diffusion of the pair of substitutional Cu and a vacancy on Al sites along the coincidence interface of Al3Sc(111) with Ti-terminated TiN(111) (periodic interface cell with 1:4 surface cells, 0° between the lattices, TiN strain -3.4% × -3.4%) was studied in RPBE (remark: the same calculation in r2SCAN missed its lab check; an idealized interface), where its migration barrier (along [10-1]) equals 1.03 eV, its migration barrier (along [-12-1]) equals 1.03 eV, its migration barrier in the easiest direction minus the bulk's equals 0.02 eV and its migration barrier in the easiest direction minus the bulk's, plus the segregation energy equals 0.48 eV.
Within HSE06//r²SCAN+rVV10, the surface of amorphous Al₂O₃, initially clean, with HCl adsorbed at an areal density of 7.2 nm⁻² (1.11 nm² supercell) (remark: a rebuilt layer, which a real surface needn't reach; one patch of a glass that a learned potential made) is found to have a shift of the vacuum level from the unmodified surface (against the potential deep in the slab) of 1.05 eV.
Within HSE06 ΔSCF on r²SCAN+rVV10 geometries, a surface Ta atom (bonded to 5 O, and to O of the adsorbate; 1.9 Å below the adsorbate-free surface's top heavy atom) beside reacted acetic acid (split into C2H3O2 (on Ta) and H (on O)) on amorphous Ta2O5 with 4.7 OH per nm² (coverage 0.79 per nm²) (remark: its lab check passed, but had no case like this; one small patch, and a learned potential made the glass; the surface is metastable, as it has a lower form; other products may be lower; less sure for a transition metal in a compound) is found to have a core-level Ta 4f7/2 binding-energy shift (relative to the substrate's own line) of 0.10 eV.
An O atom (bonded to 2 Hf at 1.97 Å with an angle of 148°; 1.0 Å from the defect's centre; 2.6 Å into the amorphous HfO2 from the interface) at an O vacancy (charge +2; 2.7 Å into the amorphous HfO2 from the interface) in a stack of HfO₂ on (001) silicon was studied in r²SCAN ΔSCF on HSE06 geometries (remark: atoms' shifts narrowly missed their lab check; one small model of the interface; includes a wider rearrangement of the stack; atoms move off their sites), where its core-level O 1s binding-energy shift (relative to the same atom without the defect) equals 0.50 eV.
Within HSE06 on r²SCAN geometries, an O atom (bonded to 1 In and 2 Ga at 1.90 to 2.08 Å) in amorphous In-Ga-Zn oxide (In:Ga:Zn = 1:4:1) (defect-free, quenched sample 5) (remark: such values missed their lab check; a learned potential made the glass) is found to have a quadrupole coupling C_Q of ¹⁷O of 5.79 MHz.
Within harmonic transition-state theory on rev-vdW-DF2, the reaction H2* → 2 H* on Al-terminated γ-TiAl(110) precovered with 13.9 N per nm² (supercell area of 1.37 nm²) (remark: this method missed its lab check on clean surfaces' barriers; the layer has a lower arrangement that the search missed; the surface itself rearranges; counts from the reactant's rearranged layer; the top may be too high, as its layer is in a higher form than the reactant's; may include a further rebuilding of the surface; a lower path may have been missed) is found to have a log10 of the reaction probability per collision from the gas (300 °C, if the layer doesn't block it) of -4.7.
Cobalt hopping between interstitial positions in HfC in Fm3̄m, no. 225 was studied in r2SCAN, where its Bader charge of Co (in the lowest state) equals 0.21 e, its magnetic moment of Co (in the lowest state) equals 1.42 μB, its relaxation volume (in the lowest state) equals 16.5 Å³, its shortest Co-C distance (in the lowest state) equals 2.00 Å and its shortest Co-Hf distance (in the lowest state) equals 2.30 Å.
The band of the symmetric N-H stretch of weakly hydrogen-bonded NH2 bonded to Si (mixed with the symmetric N-H stretch of weakly hydrogen-bonded NH2 bonded to Hf and Si; one mode per cell) at the reacting site after the step N-H* + HfCl4 → N-HfCl3* + HCl on amorphous Si₃N₄ surface terminated with 4.3 NH₂ and 4.3 NH groups per nm² (1.2 nm² surface cell) was studied in r²SCAN+rVV10 (remark: such values missed their lab check in r2SCAN+rVV10; one small patch, and a learned potential made the glass; the product may have lower forms; rough for a hydrogen-bonded group), where its anharmonic wavenumber (Morse estimate) equals 3280 cm-1.
Within HISS, V_O + H near the interface of a-La₂O₃ on a-SiO₂ (in the amorphous La₂O₃, 3.1 Å away from interface 1) (remark: one site in one model; the passivant doesn't stay bonded at the defect; includes a wider rearrangement of the stack; the same calculation in HSE06 missed its lab check) is found to have a transition level above valence band of amorphous La2O3 (+3/+1) of 3.52 eV.
the gas-phase reaction Cr(CO)5(NMe3) → Cr(CO)4(NMe3) + CO was studied in a collision-limit estimate on CCSD(T)//PBE0-D3(BJ) (remark: not checked against measurements; the program warned about an electronic state), where its log10 of an upper bound on the high-pressure rate constant in s⁻¹ (200 °C) equals 2.5, its log10 of an upper bound on the high-pressure rate constant in s⁻¹ (300 °C) equals 5.2 and its log10 of an upper bound on the high-pressure rate constant in s⁻¹ (400 °C) equals 7.0.
Within r²SCAN on r²SCAN+rVV10 geometries, an O atom (in C3H8O2V; bonded to V) of the adsorbed product of the step O-VO(OiPr)2* → O-VHO(OiPr)* + Me2C=O (earlier: VO(OiPr)3 binds at O-H and loses OiPr as iPrOH) on silanol-terminated SiO₂ (α-cristobalite, (101) face) with 4.9 single ≡Si–OH sites per nm² (adsorbed at a surface density of 0.61 × 10¹⁴ per cm²) (remark: the product may have lower forms) is found to have a Bader charge of O (ground state) of -0.74 e, a Bader charge of O (with the core hole, counting its charge) of -0.46 e and an adsorbate's gain of Bader electrons with the core hole (which overstates the charge transfer) of 0.26.
Within optB88-vdW//rev-vdW-DF2, Cu(dmap)2 adsorbed on Al-terminated θ-CuAl2(001) precovered with 3.8 CH3 per nm² (1.83 nm² cell, dmap: 1-dimethylamino-2-propoxide) (remark: the same calculation in rev-vdW-DF2 missed its lab check on clean surfaces; the surface itself rearranges; the layer rearranges into a higher form than its reference, and a lower one may exist; a pose with a barely broken bond is lower; an adsorbed state may be short-lived; a bond is so stretched that an adsorbate may be little more than its pieces; the search may have missed a lower arrangement of the layer; the clean surface was searched harder than the layer) is found to have a change in adsorption energy from the clean surface (positive if weaker) of 0.17 eV.
The reaction Al(CH3)2* → AlCH3* + CH3* (decomposition of an adsorbed fragment; the group's CH3 moves to a surface In atom that is bonded to its site, and its Al atom bonds to a surface As atom that is two bonds from its site) at two bonded surface atoms (In-CH3 and As-Al(CH3)2) on otherwise clean InAs(110) surface (1.57 nm² supercell) was studied in transition-state theory on rev-vdW-DF2//r²SCAN+rVV10 (remark: r2SCAN+rVV10 missed its lab check on barriers; the surface rearranged as it relaxed), where its log10 of the rate constant of crossing the barrier in s⁻¹ (from the start of the path, 400 °C) equals 6.1, its log10 of the rate constant of crossing the barrier in s⁻¹ (from the start of the path, 550 °C) equals 7.3 and its log10 of the rate constant of crossing the barrier in s⁻¹ (from the start of the path, 700 °C) equals 8.1.
Within PW6B95-D3(BJ)//ωB97X-D3(BJ), the gas-phase protolysis MoO2Br2 + CH3CH2OH → MoO2(CH3CH2O)Br + HBr (remark: the same calculation in ωB97M-V missed its lab check on transition metals' reaction enthalpies) is found to have a reaction enthalpy at 298 K of 7.6 kJ/mol.
Within HSE06 on r²SCAN geometries, an O atom (bonded to 3 Ga; 2.63 Å from the defect) at an O vacancy (charge +2; the missing O was bonded to 3 Ga; nearest metals Ga at 2.0 Å, Ga at 2.2 Å, Ga at 2.6 Å, Ga at 3.1 Å and Ga at 3.4 Å) in a-Ga₂O₃ (remark: such values missed their lab check; a learned potential made the glass) is found to have a quadrupole coupling C_Q of ¹⁷O of 6.55 MHz.
GaSb (F-43m) with C on 6.25% of the Ga sites (1.1×10²¹ cm⁻³) (periodic array of neutral dopants, at the undoped r2SCAN+rVV10 lattice) was studied in r2SCAN, where its mean linear lattice strain if the cell were freed equals -0.830 % and its linear lattice strain per dopant density equals -7.56 Å³.
Within RPBE on r²SCAN+rVV10 geometries, one Zn atom on a free-standing GaSe monolayer missing one Se atom from its upper face (remark: the same calculation in r2SCAN+rVV10 missed its lab check; may not be converged; a lower state that displaces an atom of the sheet isn't counted) is found to have a binding energy (at its deepest site, against the free atom, positive if bound) of -0.42 eV and an energy relative to an adatom on the pristine sheet (at its deepest site) of 0.31 eV.
an individual Sn atom on the (100) surface of Cu was studied in r²SCAN+rVV10, where its energy change on exchange with a surface atom equals 0.369 eV.
One impact of a neutral 25 eV C atom on clean Si(100) surface with the p(2×2) buckled-dimer reconstruction (0 K slab, normal-incidence trajectory whose line lies 1.79 Å from one Si at the top and 0.84 Å from another Si 1.4 Å under the top, taken at the projectile's force maximum) was studied in RPBE on r²SCAN geometries (remark: not checked against measurements; one trajectory, not a mean), where its potential energy (relative to the slab at rest and the projectile far away) equals 7.80 eV.
Within ωB97X-D3(BJ), the gas-phase conversion of Rh(OH)₂F₄ to Rh(OH)₃F₃ via protonolysis by H₂O with release of HF is found to have an activation entropy at 298 K and 1 bar (from separated reactants, quartet path) of -140.2 J/(mol K) and a zero-point contribution to the activation enthalpy (from separated reactants, quartet path) of 7.2 kJ/mol.
The Mn_Ru + H_i defect complex in Ru in P6₃/mmc, no. 194 (supercell size: 96 sites) was studied in r2SCAN (remark: not checked against measurements; the functionals find different magnetic states; this functional magnetizes the host in some of these cells, perhaps spuriously; only an order of magnitude, with no vibrational entropy), where its log10 of the equilibrium pairing constant (the pairs' concentration over the product of the lone atoms', all per host atom, in dilute solution at 100 °C) equals 2.1 and its log10 of the equilibrium pairing constant (the pairs' concentration over the product of the lone atoms', all per host atom, in dilute solution at 400 °C) equals 1.7.
Within TASK on r²SCAN geometries, ZnO (P63mc) with Mo on 1.39% of the Zn sites (5.9×10²⁰ cm⁻³) (periodic array of neutral dopants, at the undoped r2SCAN lattice, site symmetry 3m, no spin-orbit coupling) (remark: the same calculation in HSE06 missed its lab check; the Fermi level is uncertain) is found to have a Fermi level above the valence band edge of 3.143 eV and a rise of the absorption edge of 1.216 eV.
Within HSE06, the Cl_O–Hᵢ complex in monoclinic ZrO₂ (charge +1, spin 1/2, on the O site with 3 Zr at a mean 2.09 Å, about C1 symmetry, nucleus: O with 1 H at 0.97 Å and 3 Zr at 2.21 to 2.27 Å, 2.27 Å from the atom with the most spin) (remark: this charge is never the stable one) is found to have a principal ¹⁷O hyperfine value (smallest in size) of -2.02 MHz, a principal ¹⁷O hyperfine value (middle in size) of 3.65 MHz, a principal ¹⁷O hyperfine value (largest in size) of 4.64 MHz and a core-polarization part of the isotropic ¹⁷O hyperfine coupling of 0.54 MHz.
An O atom (bonded to 2 In and 2 Zn; 3.33 Å from the defect) at interstitial H (charge +1; as a hydroxyl; nearest metals In at 2.6 Å, In at 2.6 Å, In at 2.6 Å, In at 2.8 Å and Zn at 2.8 Å) in amorphous oxide of In and Zn in the atomic ratio 5:1 was studied in r2SCAN (remark: not checked against measurements; a learned potential made the glass; includes a lasting rearrangement of the glass; without the cell's charged background, about 0.2 eV higher per unit of positive charge; with the core hole its sign may differ), where its initial-state O 1s binding-energy shift (relative to its element's mean in the defect-free film) equals -0.11 eV and its initial-state O 1s binding-energy shift (relative to the same atom without the defect) equals -0.05 eV.